Computed values

Q: What does r2SCAN (VASP) give for In solute atom at an B lattice site, coherent TB on (111), in BP (boron phosphide) (F4̄3m) (a rotation twin, charge 0, relative to its site in the bulk) (remark: not checked against measurements)?
A: The relative defect energy ΔE at a hexagonal (h) site 1.0 Å from the fault mid-plane towards the anion-polar face is -0.192 eV, the segregation energy in a cubic-stacked layer 1.6 Å from the fault centre towards the cation face is -0.154 eV, the site energy at 3.6 Å from the fault center toward the anion face (cubic stacking) is 0.056 eV, the segregation energy in a cubic-stacked layer 4.3 Å from the fault centre towards the cation face is 0.012 eV and the segregation energy in a cubic-stacked layer 6.9 Å from the fault centre towards the cation face is 0.002 eV.

Task: estimate the r2SCAN+rVV10 result for the reaction Mo(CO)6 → Mo(CO)5* + CO* at a full inhibitor layer of hexafluoroacetylacetone (enol) (bound by Hhfac → C5HO2F6* + ½ H2; 2.6 per nm²), less one molecule per cell, on clean Mo(110) (1.54 nm² cell).
Answer: shorter of the two reacting Mo-C distances at the TS 1.94 angstrom, max of the two reacting Mo-C distances at the TS 2.63 angstrom and distance between the two reacting molybdenum atoms at the transition state 3.17 angstrom

Q: What does optB88-vdW//rev-vdW-DF2 give for the elementary step CH₃I* → CH₃* + I* on the Si-terminated (011) surface of PtSi (axes b < a < c) (remark: the same calculation in rev-vdW-DF2 missed its lab check)?
A: The activation energy (Ea) relative to the adsorbed reactant state is 0.40 eV and the transition-state energy referenced to the vapor-phase reactant is -0.17 eV.

Task: estimate the PBEsol on r2SCAN+rVV10 geometries result for a free-standing wurtzite (P6_3mc) AlN(0001) slab with 10 cation layers (2×2 cell, with 3 × (OH⁻ added on the positive face and H⁺ added on the negative face) per 33 Å² cell) (remark: not checked against measurements).
Answer: E_surf (mean of both faces, relative to the crystal and free H2O at 0 K) -0.09 J/m^2, excess energy over bulk wurtzite (space group P63mc) and isolated H₂O at 0 K -9.3 meV per cation and E_ads per charge pair put on the faces of the bare film by taking up H₂O (negative if favourable) -5.313 eV

Task: estimate the RPBE ΔSCF on r2SCAN+rVV10 geometries result for a surface Al atom (bonded to 6 Ru and 3 Al, and to C and S of the adsorbate; 0.2 Å below the adsorbate-free surface's top heavy atom) beside reacted thiophene (rearranged) on clean RuAl(110) surface (coverage 1.00 per nm²) (remark: its lab check passed, but had no case like this; its calibration, in a metal, may not carry over; other products may be lower).
Answer: BE(Al 2p3/2) relative to the Fermi edge with single-line experimental calibration 72.23 eV

Q: What does harmonic transition-state theory on RPBE//rev-vdW-DF2 give for the formation of MoOBr₂* and H₂O* from MoO(OH)Br₂* and H* on Si-terminated MoSi₂(101̄1) (hexagonal phase) (remark: only an estimate, as no saddle converged)?
A: The log10 of the forward reaction rate per site in s⁻¹ at unit coverages and 200 °C is 0.7, the log10 of the forward reaction rate per site in s⁻¹ at unit coverages and 300 °C is 2.8, the log10 of the forward reaction rate per site in s⁻¹ at unit coverages and 400 °C is 4.3 and the log10 kb (s⁻¹ per site, unit coverages) at 300 °C is 4.3.

Task: estimate the PBEsol ΔSCF on HSE06 geometries result for an O atom (bonded to 2 Si at 1.62 to 1.64 Å with an angle of 138°; 2.7 Å from the defect's centre; 0.5 Å into the Si from the interface) at interstitial H (charge +1; 2.5 Å into the Si from the interface) in a stack of SiO2 on Si(001) (model 2) (remark: atoms' shifts narrowly missed their lab check; one small model of the interface; includes this model's interface dipole).
Answer: O 1s CLS vs. mean BE inside defect-free a-SiO₂ -0.71 eV, initial-state O 1s CLS vs. the mean line of the defect-free a-SiO₂ interior 0.67 eV and O 1s final-state shift, referenced to the mean peak position in the interior of the pristine amorphous SiO₂ -1.38 eV

Task: estimate the transition-state theory on r2SCAN+rVV10 result for the reaction Hf(NO3)4 → HfN4O12* (with its ring open) on clean Co(0001) (0.84 nm² cell, gas at 10 Pa) (remark: this method missed its lab check on sticking probabilities; a lower path may exist; a lower, reacted state exists).
Answer: log10(r_net / s⁻¹) per site at 150 °C, competing reactions neglected 4.1, log10(r_net / s⁻¹) per site at 250 °C, competing reactions neglected 4.0, log10(r_net / s⁻¹) per site at 350 °C, competing reactions neglected 4.0 and log10(r_net / s⁻¹) per site at 450 °C, competing reactions neglected 4.0